Computed values

- WSi2 (space group I4/mmm, tetragonal), solute Be atoms, element-rich limits at μi = μi(pure element) or where a vacancy formation energy reaches zero, other compounds neglected: PBEsol on r2SCAN geometries (remark: the same calculation in r2SCAN missed its lab check; may not be converged with the cell's size; this route is in doubt) equilibrium activation energy for diffusion by the Si vacancy mechanism, relative to its most stable site (W-rich limit) 2.68 eV, equilibrium Ea for Si-vacancy-assisted diffusion from the ground-state site, Si-rich 3.35 eV